DFT results

vdW-DF gives neutral V_Se in WMoSe2Te2 [P-6m2] (-0.75% biaxial epitaxial strain on (0001) (ordered-phase indexing), 24-atom simulation cell) a computed energy separation between the highest filled and lowest empty states of 0.000 eV.

PBE predicts that neutral C_i in ordered Sn0.25Si0.75C [R3m] (supercell of 32 atoms) (remark: doubtful: the moment doesn't fit the electron count, so bands are partly filled on this k-mesh) has a computed energy separation between the highest filled and lowest empty states of 0.000 eV.

PBE gives In_Zn (site 2 of 5) in CdZn5O6 [P3m1] (6.67% In doping) a computed energy separation between the highest filled and lowest empty states of 0.000 eV.

HSE06 gives Cu substituting for Mg in ilmenite-type MgSnO3 [R-3] (1 in 8) a computed energy separation between the highest filled and lowest empty states of 3.204 eV, a total magnetic moment per cell of 1 μ_B and a largest local magnetic moment (spin contribution) of 0.806 μ_B.

HSE06@PBE predicts that N substituting for O (next to 2 Ge and 1 Si) in GeSiO4 [Cmmm] (1 in 16) has a computed energy separation between the highest filled and lowest empty states of 2.545 eV, a total magnetic moment per cell of 1 μ_B and a largest local magnetic moment (spin contribution) of 0.286 μ_B.

r2SCAN gives In2Ga3As3Sb2 [P1] a computed energy separation between the highest filled and lowest empty states of 0.000 eV.

r2SCAN+D4 predicts that Cd3Hg2Se2Te3 [Cm] has a computed energy separation between the highest filled and lowest empty states of 0.000 eV.

PBE+D3(BJ) gives ordered Hf0.75Zr0.25Se2 [P-3m1] a computed energy separation between the highest filled and lowest empty states of 0.165 eV.

PBE0@PBE predicts that neutral V_Si (site 2 of 2) in ordered Ge0.25Si0.75O2 [C2] (supercell of 24 atoms) has a computed energy separation between the highest filled and lowest empty states of 3.188 eV, a total magnetic moment per cell of 4 μ_B and a largest local magnetic moment (spin contribution) of 0.567 μ_B.

AM05 predicts that LaPd3Se4 [Pm-3n] has a computed energy separation between the highest filled and lowest empty states of 0.000 eV.

PBEsol+D3 gives a neutral Sb-on-Al antisite (site 1 of 3) in In2Al3AsSb4 [Cm] (30-atom cell) a computed energy separation between the highest filled and lowest empty states of 0.000 eV.

LDA gives TiSnS4 [P-3m1] a computed energy separation between the highest filled and lowest empty states of 0.133 eV.

PBEsol gives CuPt-type In0.5Ga0.5As (biaxial ε_∥ = +0.8% in (0001) ∥ {111}_cubic) a computed energy separation between the highest filled and lowest empty states of 0.000 eV.

PBE gives neutral Te_Se (site 2 of 2) in Cd3SSeTe [P3m1] (supercell of 36 atoms) a computed energy separation between the highest filled and lowest empty states of 0.028 eV.

RPBE gives neutral O_i in Li2IrReO6 [R3] (supercell of 40 atoms) a computed energy separation between the highest filled and lowest empty states of 0.153 eV.

LDA gives Si_P (site 1 of 2) in ordered GaP0.5As0.5 [R3m] (25% Si doping) a computed energy separation between the highest filled and lowest empty states of 0.000 eV.

PBE predicts that Ge_Sn (6-fold site) in shandite-type Co3Sn2S2 (sublattice concentration 1/8) has a computed energy separation between the highest filled and lowest empty states of 0.000 eV.

PBE gives a neutral In vacancy (site 1 of 2) in In2Al3Sb5 [Cm] (30-atom cell) (remark: doubtful: the moment doesn't fit the electron count, so bands are partly filled on this k-mesh) a computed energy separation between the highest filled and lowest empty states of 0.000 eV.

PBEsol predicts that SnGe3Si8 [P3m1] has a computed energy separation between the highest filled and lowest empty states of 0.000 eV.

r2SCAN gives a neutral Mo-on-Te antisite (site 1 of 3) in WMoSeTe3 [P3m1] (24-atom cell) a computed energy separation between the highest filled and lowest empty states of 0.000 eV.

SCAN predicts that In_Ge (3-fold site) in Ge2SiC3 [Cm] (sublattice concentration 1/12) has a computed energy separation between the highest filled and lowest empty states of 0.000 eV.

PBEsol gives η-Zr4Ru2N a computed energy separation between the highest filled and lowest empty states of 0.000 eV.

PBE0@PBE gives neutral P_In in CuPt-ordered In0.5Ga0.5P (supercell of 28 atoms) a computed energy separation between the highest filled and lowest empty states of 1.277 eV.

HSE06 predicts that neutral V_Sn (site 1 of 2) in ordered Sn0.75Ge0.25O2 [Immm] (supercell of 24 atoms) has a computed energy separation between the highest filled and lowest empty states of 0.416 eV, a total magnetic moment per cell of 4 μ_B and a largest local magnetic moment (spin contribution) of 0.593 μ_B.

HSE06@PBE gives neutral N_i in Al5GaN6 [P31m] (supercell of 36 atoms) a computed energy separation between the highest filled and lowest empty states of 1.756 eV, a total magnetic moment per cell of 1 μ_B and a largest local magnetic moment (spin contribution) of 0.220 μ_B.

HSE06 gives neutral V_F (site 1 of 3) in Mg3FeF8 [Cmmm] (supercell of 24 atoms) a computed energy separation between the highest filled and lowest empty states of 1.826 eV, a total magnetic moment per cell of 7 μ_B and a largest local magnetic moment (spin contribution) of 3.738 μ_B.

GFN1-xTB (tight binding) predicts that a neutral Si vacancy (site 7 of 8) in GeSi15 [Amm2] (32-atom cell) has a computed energy separation between the highest filled and lowest empty states of 0.000 eV.

PBE gives neutral V_C (site 4 of 5) in ordered Sn0.2Si0.8C [P3m1] (supercell of 30 atoms) a computed energy separation between the highest filled and lowest empty states of 0.000 eV.

LDA predicts that P_Se in SnSSe [P6_3mc] (1 in every 8, with +0.75% equibiaxial strain parallel to (0001) in the ordered crystal's frame) (remark: doubtful: the moment doesn't fit the electron count, so bands are partly filled on this k-mesh) has a computed energy separation between the highest filled and lowest empty states of 0.000 eV.

GFN1-xTB (tight binding) predicts that neutral V_Si (site 1 of 3) in ordered Ge0.125Si0.875 [I-42m] (supercell of 32 atoms) has a computed energy separation between the highest filled and lowest empty states of 0.000 eV.

PBEsol gives Si_P (site 2 of 3) in In4Ga2P3As3 [P3m1] (sublattice concentration 1/9) a computed energy separation between the highest filled and lowest empty states of 0.000 eV.

PBE gives Zn_Cu in AgCuS [Cmcm] (12.5% Zn doping) a computed energy separation between the highest filled and lowest empty states of 0.000 eV.